{"compound": "chalcopyrite InLiTe₂", "method": "HSE06 with spin-orbit coupling", "Eg,dir − Eg (HSE06+SOC) [eV]": 0.00, "HSE06 band gap reduction due to spin-orbit coupling [eV]": 0.29}
{"compound": "TaTi₅C₂N₄", "space_group": "Cmmm", "method": "r2SCAN meta-GGA", "shear modulus G [GPa]": 213, "elastic modulus [GPa]": 516}
{"compound": "Na3PO3S", "space_group": "R3c", "system": "(11-20) surface", "method": "r2SCAN meta-GGA", "surface energy [J m⁻²]": 0.44}
{"compound": "InSi₄S", "space_group": "R3̄m", "method": "HSE06 hybrid DFT", "calculated energy band gap [eV]": 1.43}
{"compound": "VNi", "space_group": "P4/mmm", "method": "r2SCAN meta-GGA", "formation energy from the elements [eV atom⁻¹]": -0.18}
{"compound": "Zr12Sn2TcSiO32", "space_group": "Fmm2", "method": "PBE0", "remark": "the magnetic order is undecided", "net magnetic moment μ [μ_B/atom]": 0.06}
{"compound": "gamma-In₂Se₃", "method": "r2SCAN+rVV10", "formation energy from the elements [eV atom⁻¹]": -0.67, "expt.": "In2Se3 (phase not stated): formation enthalpy -82 kcal/mol (298 K)"}
{"compound": "ZrBaAs₂", "space_group": "R3̄m", "method": "r2SCAN meta-GGA", "volume per atom [A^3/atom]": 27.0}
{"compound": "IrAgO₃", "space_group": "Pmma", "method": "r2SCAN meta-GGA", "remark": "the magnetic order is undecided", "net magnetic moment μ [μ_B/atom]": 0.05}
{"compound": "SnNbO3F", "space_group": "P21/c", "system": "(100) surface", "method": "r2SCAN+rVV10", "surface energy [J m⁻²]": 0.25}
{"compound": "Ti16Ge8O47Se", "space_group": "P1", "method": "HSE06 hybrid DFT", "calculated energy band gap [eV]": 3.84}
{"compound": "YSi₃(0001) slab", "space_group": "R3̄m", "method": "r2SCAN+rVV10", "vacuum work function [eV]": 4.63}
{"compound": "Tl4Sr8RhNb10ReO40", "space_group": "P4/m", "method": "r2SCAN meta-GGA", "net magnetic moment μ [μ_B/atom]": 0.00}
{"compound": "ZrSc₄N₅", "space_group": "I4/mmm", "method": "r2SCAN meta-GGA", "shear modulus G [GPa]": 174, "elastic modulus [GPa]": 414}
{"compound": "ordered Ta₀.₇₅Nb₀.₂₅Re", "space_group": "I4/mmm", "method": "r2SCAN meta-GGA", "shear modulus G [GPa]": 154, "elastic modulus [GPa]": 394}
{"compound": "Bi3Mn2SbSeS7", "space_group": "Cm", "system": "(001) surface", "method": "r2SCAN+rVV10", "surface energy [J m⁻²]": 0.27}
{"compound": "CoB(210) slab", "space_group": "Pnma", "system": "slab: large", "method": "r2SCAN meta-GGA", "r²SCAN adsorption energy of H₂O [eV]": -0.59, "r²SCAN adsorption energy of NH₃ [eV]": -1.13, "r2SCAN adsorption energy difference (H₂O minus NH₃) [eV]": 0.55}
{"compound": "GaTeI", "space_group": "Pbca", "method": "r2SCAN meta-GGA", "calculated energy band gap [eV]": 2.15}
{"compound": "Bi₂Pd₅Te₂", "space_group": "P6̄m2", "method": "r2SCAN+rVV10", "volume per atom [A^3/atom]": 21.0}
{"compound": "Zn₂SiO₄(110) slab", "space_group": "I4̄2d", "method": "band alignment (HSE06, as a correction to r2SCAN+rVV10)", "remark": "about 1.3 eV more on a face of like energy", "lowest carrier injection barrier from CdTe calculated with the HSE06 hybrid functional [eV]": -0.10, "conduction-band discontinuity with respect to CdTe (HSE06 hybrid functional, lowest-energy surface) [eV]": -0.10}
{"compound": "Sn₁₂GdSr₂CsO₁₆", "space_group": "P3", "method": "HSE06 hybrid DFT", "calculated energy band gap [eV]": 2.54}
{"compound": "Al₇Rh₅Sc(103) slab", "space_group": "Imm2", "method": "DFT (PBEsol)", "surface energy [J m⁻²]": 1.81}
{"compound": "WTaCuO₆", "space_group": "P4̄2₁m", "method": "HSE06 hybrid DFT", "formation energy from the elements [eV atom⁻¹]": -2.12}
{"compound": "Sr2NiIrO6", "space_group": "Pmn21", "method": "r2SCAN+U", "relative mass loss Δm/m0 for the first O₂ release step [%]": 2.5}
{"compound": "Ti₂CH", "space_group": "R3̄m", "method": "r2SCAN meta-GGA", "net magnetic moment μ [μ_B/atom]": 0.00}
{"compound": "CuSiAsS", "space_group": "R3m", "method": "HSE06 hybrid DFT", "formation energy from the elements [eV atom⁻¹]": -0.38}
{"compound": "ordered Li₂Cd₀.₅Zn₀.₅In₂Se₂S₃", "space_group": "C2", "method": "r2SCAN+rVV10", "formation energy from the elements [eV atom⁻¹]": -1.03}
{"compound": "YIr(CN)4", "space_group": "I4/m", "system": "face: (0 0 1)", "method": "r2SCAN meta-GGA", "Wulff area fraction of the main facet family [%]": 74, "Wulff shape flatness": 8.84, "elongation of the Wulff shape": 1, "{001} Wulff area fraction [%]": 74}
{"compound": "ordered K₁.₅Na₀.₅SnS₃", "space_group": "C2/m", "method": "the study of doping limits (r2SCAN+rVV10, against HSE06's band edges)", "p-type Fermi level limit above Ev [eV]": 0.91, "E_CBM − E_pin for n-type doping [eV]": 0.36, "larger of the doping-limit offsets EC − E_lim(n) and E_lim(p) − EV [eV]": 0.91}
{"compound": "MnCoLu₂O₆", "space_group": "P2₁/c", "method": "HSE06 hybrid DFT", "volume per atom [A^3/atom]": 10.6}
{"compound": "AlBe₃CuO₅", "space_group": "P6₃mc", "method": "DFT (PBEsol)", "volume per atom [A^3/atom]": 8.0}
{"compound": "Pt₂Fe₄Y(310) slab", "space_group": "P4₂/mnm", "method": "r2SCAN meta-GGA", "vacuum work function [eV]": 3.84}